Simulation summary

| Crystal | Space group | Case | Theory | Remark | Result |
|---|---|---|---|---|---|
| WO2Cl2 | Pmc21 | Se on Cl's site | DD-RSH-CAM | further charges may be stable | (+2/+3) thermodynamic transition level above the valence band edge 2.19 eV; (+2/+3) thermodynamic transition level below the conduction band edge 2.45 eV; (+1/+2) thermodynamic transition level above the valence band edge 2.24 eV; (+1/+2) thermodynamic transition level below the conduction band edge 2.39 eV; (0/+1) thermodynamic transition level above the valence band edge 2.97 eV; (0/+1) thermodynamic transition level below the conduction band edge 1.67 eV |
| ZnGaAlO4 | #74 | Si-on-Ga substitution | r2SCAN with HSE06 band edges | - | (0/+1) thermodynamic transition level above the valence band edge 5.05 eV; (0/+1) thermodynamic transition level below the conduction band edge 0.05 eV |